Simulation summary

GaGe$_{2}$Sb (I$\bar{4}$2d), neutral lithium interstitial defect, 32-atom cell, μ$_{i}$ = μ$_{i}$(pure element) / r2SCAN / ΔE$_{f}$: 0.0 eV
TaSn$_{2}$SSe$_{5}$ (P3m1), neutral selenium vacancy (site 4 of 5), 36-atom cell, μ$_{i}$ = μ$_{i}$(pure element) / r2SCAN+rVV10 / ΔE$_{f}$: 1.6 eV
Ti$_{2}$CdC MAX phase, neutral oxygen interstitial defect, 32-atom cell, μ$_{i}$ = μ$_{i}$(pure element) / MACE-MPA-0 (machine-learned potential) / ΔE$_{f}$: -3.8 eV
Ti$_{3}$VC$_{2}$ (P6$_{3}$/mmc), neutral nitrogen interstitial defect, 48-atom cell, μ$_{i}$ = μ$_{i}$(pure element) / r2SCAN+rVV10 (remark: doubtful: the cells may differ in a second way, such as a distortion that only some of them made, so their differences needn't come from the stated change) / ΔE$_{f}$: -4.5 eV